Simulation summary

tetragonal CrNi₆In (space group P4/mmm, No. 123)
functional: DFT (r2SCAN)
imaginary part of the interband dielectric function at 0.5 eV: 64
imaginary part of the interband dielectric function at 0.75 eV: 73
imaginary part of the interband dielectric function at 1 eV: 66
imaginary part of the interband dielectric function at 1.25 eV: 54
imaginary part of the interband dielectric function at 1.5 eV: 45
imaginary part of the interband dielectric function at 2 eV: 28

Ca5Au4Ga (space group P4/mmm)
functional: DFT (r2SCAN)
avg. Bader charge (Ca): 1.37 e
avg. Bader charge (Au): -1.40 e
avg. Bader charge (Ga): -1.28 e

trigonal yttrium oxyselenide (space group P-3m1, No. 164)
functional: DFT (r2SCAN)
Vzz(Y): -0.063 ×10²¹ V/m²
(Vxx − Vyy)/Vzz at the Y site: 0.00
Vzz(O): -1.88 ×10²¹ V/m²
(Vxx − Vyy)/Vzz at the O site: 0.00
unsigned quadrupole coupling constant (QCC) of O: 1.17 MHz
frequency of the uppermost O NQR line: 0.350 MHz

Mg6Rh2Pt (space group P42/mnm)
functional: DFT (r2SCAN)
avg. Bader charge (Mg): 1.48 e
avg. Bader charge (Rh): -3.21 e
avg. Bader charge (Pt): -2.48 e